NiInTe2 [I-42d] was studied in HSE06, where its theoretical smallest direct band-gap energy Eg,dir equals 0.21 eV. CsTl2InF6 [R-3m] was studied in HSE06, where its theoretical smallest direct band-gap energy Eg,dir equals 5.67 eV, its theoretical band gap in the presence of spin-orbit coupling equals 5.49 eV and its theoretical minimum vertical band gap in the presence of SOC equals 5.52 eV. Within HSE06, K3NaTe2O8 [P-3m1] is found to have a theoretical smallest direct band-gap energy Eg,dir of 4.51 eV, a theoretical band gap in the presence of spin-orbit coupling of 4.51 eV and a theoretical minimum vertical band gap in the presence of SOC of 4.51 eV. Within HSE06, Rb2VSe2S [C2/m] is found to have a theoretical smallest direct band-gap energy Eg,dir of 2.16 eV and a theoretical band gap in the presence of spin-orbit coupling of 2.00 eV. Within HSE06, BaBiS3 [P2_12_12_1] is found to have a theoretical smallest direct band-gap energy Eg,dir of 1.92 eV, a theoretical band gap in the presence of spin-orbit coupling of 1.15 eV and a theoretical minimum vertical band gap in the presence of SOC of 1.63 eV. C12H8N2O4S2 [C2/c] was studied in HSE06, where its theoretical smallest direct band-gap energy Eg,dir equals 3.16 eV and its theoretical band gap in the presence of spin-orbit coupling equals 3.14 eV. Within r2SCAN+rVV10, Rb2Ni2PtSe4 [Fmmm] is found to have a theoretical smallest direct band-gap energy Eg,dir of 1.03 eV and a theoretical band gap in the presence of spin-orbit coupling of 0.83 eV. Within HSE06, LiRu3O8 [P2_1/c] is found to have a theoretical smallest direct band-gap energy Eg,dir of 1.56 eV. Ra2MgMoO6 [Fm-3m] was studied in HSE06, where its theoretical smallest direct band-gap energy Eg,dir equals 3.51 eV, its theoretical band gap in the presence of spin-orbit coupling equals 3.43 eV and its theoretical minimum vertical band gap in the presence of SOC equals 3.52 eV. ordered Cs0.75Na0.25Pb [Cmcm] was studied in r2SCAN, where its theoretical smallest direct band-gap energy Eg,dir equals 1.04 eV and its theoretical band gap in the presence of spin-orbit coupling equals 0.71 eV. CdGaSbS [R3m] was studied in GW (G₀W₀@r2SCAN), where its theoretical smallest direct band-gap energy Eg,dir equals 1.03 eV, its spectral weight of the quasiparticle peak at the VBM equals 0.77, its quasiparticle weight at the conduction band minimum equals 0.79, its theoretical band gap in the presence of spin-orbit coupling equals 0.82 eV and its theoretical minimum vertical band gap in the presence of SOC equals 0.82 eV. Within HSE06, CoTi4(PO4)6 [R-3] is found to have a theoretical smallest direct band-gap energy Eg,dir of 4.33 eV.